Computed values

r2SCAN run on Ta2Si (space group I4/mcm, no. 140), complex of one Ta atom on an Si site and one Si vacancy (remark: this method missed its lab check on diffusion in compounds; a lower path may exist) finished: in-plane migration energy E_m (⊥ c) = 6.50 eV, activation energy for diffusion in the basal plane (formation + migration), stoichiometric crystal at 300 °C = 11.83 eV
PBEsol run on Hf2Si (space group I4/mcm, no. 140), Si vacancy (remark: the same calculation in r2SCAN missed its lab check on diffusion in compounds; a lower path may exist) finished: in-plane migration energy E_m (⊥ c) = 6.37 eV, activation energy for diffusion in the basal plane (formation + migration), stoichiometric crystal at 300 °C = 8.95 eV
HSE06 on r²SCAN geometries run on Ta2N (space group P-31m), Ag migration by the vacancy mechanism, on Ta's site, paired with a vacancy of Ta (remark: not checked against measurements; a hybrid on so coarse a k-mesh is unreliable in a metal; activation energies built on it missed their lab check) finished: barrier to migration parallel to the (001) plane = 4.25 eV
PBEsol run on calcium vacancy defect on the Ca-terminated (311) surface of Al2Ca (Strukturbericht C15), ideal bulk truncation, energetically most favorable termination (remark: the same calculation in r2SCAN missed its lab check on pure metals' adatoms; its lowest form is Al vacancy plus Al on Ca's site; a lower path may exist; this ideal face wouldn't be stable in equilibrium) finished: migration energy barrier in the [0-11] direction = 1.21 eV, ΔE_f + ΔE_m for diffusive transport along [0-11], stoichiometric crystal at 300 °C = 2.18 eV, diffusion barrier along [0-11] measured from the lowest-energy metastable state on the pathway = 1.10 eV